Pt4CuAl10 (I4/mmm), +2.4% uniaxial strain along [110], other dimensions held; DFT-LDA; density of states within about 0.4 eV of the Fermi energy 0.372 states/eV per atom
ordered Mg$_{0.5}$Zn$_{0.5}$O (Cm); GW (G0W0@PBE); calculated band gap E$_g$ 3.7 eV [lab value: Mg0.5Zn0.5O (alloy): band gap = 4.5 eV (film, metastable solid solution)]
Ti$_3$SeS$_2$ (Cm); DFT (PBEsol); volume 15 Å3/atom
IrCuAl$_4$ (P4/mmm); PW91 (remark: doubtful: it includes the strain energy of another functional's geometry); E$_{form}$ -0.4 eV atom⁻¹
Ca$_6$BiSbN$_2$ (Fm$\bar{3}$m); DFT (r2SCAN); E$_{form}$ -1.3 eV atom⁻¹
MgSnO$_2$ (Imma); PBE+D3(BJ); longest O bond length in the first coordination shell 2.222 Å
AgCuCoO2 (Pnma); DFT (r2SCAN); largest single-site spin moment (m$_{max}$) 2.460 μ_B
Nb$_2$Si$_2$CGe$_3$ (Amm2); DFT (PBEsol); theoretical density 5.316 g cm⁻³; mean NN distance 2.183 Å; lattice parameter along the a axis 3.635 Å; cell length b 6.620 Å; unit cell dimension c 12.25 Å; mean first-shell distance ⟨R⟩ for the Nb site 2.380 Å